Calculated properties

crystal & symmetry & system & method & remark & result \\
\hline
polar Pca2₁ Hf$_{0.5}$Zr$_{0.5}$O$_2$ containing Co on 6.25% of cation sites together with compensating O-site vacancies on 3.12% of O sites & - & stress-free, one quasi-random Hf15Zr15Co2O62 cell, uniform polarization reversal with oxygen crossing the cation planes, through Pbcm & DFT-r2SCAN & the same calculation in r2SCAN+rVV10 missed its lab check; real films switch at far lower fields & intrinsic switching field from the maximum slope of the energy path, forward 23.5 MV/cm; ideal coercive field from the steepest point of the switching energy profile, backward 12.6 MV/cm \\
TiC & Fm$\bar{3}$m & Co diffusing by the vacancy mechanism, on C's site, paired with a vacancy of C & DFT-r2SCAN & this method missed its lab check; a lower path may be missing & diffusion activation energy at constant vacancy concentration 2.21 eV \\
Me-amd adsorbed on Al/Ni-terminated NiAl(110) precovered with 4.9 CN per nm² & - & 1.64 nm² cell, Me-amd: N,N'-dimethylacetamidinate & rev-vdW-DF2 & - & shortest N-Al distance (adsorbate N, surface Al) 1.94 angstrom; longest intra-adsorbate C-N bond length 1.47 angstrom; C-C bond length of the adsorbed species 1.51 angstrom \\
Si$_3$N$_4$ & - & N PKA, β-Si3N4 structure, on a threefold axis, bonded to 3 Si, 182-atom cell at 0 K, kicked along [-0.81 1 -0.19 -0.42], 18° from pointing at a bonded neighbour, on a line that passes 0.6 Å from the Si atom 1.6 Å ahead & r2SCAN molecular dynamics & - & largest single-atom E$_{kin}$ excluding the struck atom, following a recoil of 11.9 eV 4.7 eV; largest single-atom E$_{kin}$ excluding the struck atom, following a recoil of 14.3 eV 6.0 eV; largest single-atom E$_{kin}$ excluding the struck atom, following a recoil of 17.2 eV 7.3 eV; largest single-atom E$_{kin}$ excluding the struck atom, following a recoil of 20.6 eV 8.9 eV; largest single-atom E$_{kin}$ excluding the struck atom, following a recoil of 24.8 eV 10.9 eV; largest single-atom E$_{kin}$ excluding the struck atom, following a recoil of 29.7 eV 13.1 eV \\
Si dangling bond (backed by two O and one Ge) near the interface of SiO2 on Ge(001) & - & 1.1 Å into the amorphous SiO2 from interface 2, total charge +1, reaction: Si-H + H on an anion → bare Si + H2 & HISS + transition-state theory with a kT/h prefactor & one path at one site in one model; the bonds that change differ from those named; the reactants have a lower arrangement; the same calculation in HSE06 missed its lab check & log10 of the ZPE-corrected forward rate constant in s⁻¹ at 125 °C 4.5; log10 of the ZPE-corrected forward rate constant in s⁻¹ at 400 °C 8.2 \\
anatase-structured TiO$_2$–ZrO$_2$ ordered as a (001) superlattice & - & 2 and 2 cation planes in turn, stress-free, space group P21/m, the ideal anatase cell's axes a ≤ b & PBEsol on r2SCAN+rVV10 geometries & this method missed its lab check & clamped-ion permittivity ε$_∞$,a 5.48; ε$_∞$ (E ∥ b) 5.28; high-frequency dielectric constant along c 5.08 \\
monoclinic ZrO$_2$ & - & S-for-O substitution (SO), on the O site with 3 Zr neighbours at a mean 2.09 Å, net spin 1 μB at charge +5 and 0 μB at charge +4, in a metastable form at charge +4 & DFT-HSE06 & it has rearranged away from the named sites; one charge is never the lowest (negative U); an unsure charge correction; the host itself traps this carrier about as well & E(5+/4+) - E$_{VBM}$ 0.55 eV; E$_{CBM}$ - E(5+/4+) 4.74 eV \\
fluorinated monoclinic HfO2(-111), with 18.3 F per nm² & - & ligand transfer F* + AlCl(CH3)2 → CH3* + AlFCl(CH3), which hands CH3 to a top Hf atom (originally bonded to 5 F and 3 O; already with 2 CH3 in place of as many F), 1.31 nm² cell & transition-state theory on ωB97M-V//r2SCAN+rVV10 & r2SCAN+rVV10 missed its lab check on barriers; a higher saddle may lie on the way; a surface atom is also pulled from its site; the barrier may be largely the molecule's release from another site; the products lie above the transition state; the starting surface has a lower form; the surface is metastable, as it has a lower form & base-10 logarithm of the forward rate per unoccupied site in s⁻¹, from the gas at 1 Torr, 350 °C -2.0; common logarithm of the elementary-step rate constant in s⁻¹ at 150 °C, referenced to the adsorbed state -6.3; common logarithm of the elementary-step rate constant in s⁻¹ at 250 °C, referenced to the adsorbed state -2.8; common logarithm of the elementary-step rate constant in s⁻¹ at 350 °C, referenced to the adsorbed state -0.4 \\
NH$_2$ on an a-SiO$_2$ surface with an OH density of 4.1 nm⁻² & - & coverage 0.69 per nm², intact & r2SCAN+rVV10 & one small patch, and a learned potential made the glass; the surface is metastable, as it has a lower form & net Bader charge of the adsorbate 0.06 e; vacuum-level change caused by the adsorbate 0.08 eV; absolute Hirshfeld spin moment of the adsorbate 0.96 Bohr magnetons \\
F-exchanged hydroxylated wurtzite ZnO(0001) (initially 5.6 bridging OH per nm², 1.8 OH per nm² converted to F) & - & 1.08 nm² cell & r2SCAN+rVV10 & from a provisional projection; the polar slab has an unscreened field & mean ICOHP for F-Zn pairs where the added F binds to 3 Zn -0.94 eV; mean F-Zn bond order (ICOBI) for added F bonded to 3 Zn 0.12 \\
B3-type AlN:Si with cation-site occupancies of 12.5% Si and 4.17% compensating vacancies & - & stress-free, one quasi-random Al40Si6N48 cell & HSE06 on r2SCAN+rVV10 geometries & not checked against measurements & relative energy (wurtzite phase = 0) 54.8 meV per formula unit \\
atomic Mo adsorbed on Mo(111) & - & - & rev-vdW-DF2 & this method missed its lab check & E$_f$ vs. bulk Mo 0.21 eV \\